Calculated properties

## Si-substituted GaAs (F-43m, 3.7% Si occupancy on the As site, 8.1×10²⁰ cm⁻³), periodic neutral impurities, r2SCAN lattice of the undoped host, spin-orbit coupling neglected
r2SCAN results
remark: not checked against measurements
EV − EF (undoped host with the same number of holes in jellium): 0.251 eV